Computed values

carborundum in No. 216, Si-site Ti in the core of the 90° Si-core Shockley partial, Burgers vector 1/6⟨112⟩, line along ⟨110⟩, glide plane (111), core structure: glide set, with the double-period reconstruction, one defect per 12.3 Å of line; r2SCAN; nearest-neighbour distance of Ti in the bulk, charge state 0: 2.00 Å; Löwdin charge of Ti in the bulk, charge state 0: 1.16 e; ΔV_rel (bulk, q = 0): 5.3 Å^3